Simulation summary

We ran rev-vdW-DF2 on C on S's site in free-standing monolayer 2H-WS2 and found that its lowest-energy charge state for a mid-gap Fermi level is 0.00 e.

When Se_Pt defect in a free-standing 1T-PtSe₂ monolayer is calculated with HSE06 hybrid DFT, the lowest-energy charge state for a mid-gap Fermi level is 0.00 e, the highest accessible stable charge state q is 1 e and the lower limit of the stable charge-state range is 0.00 e.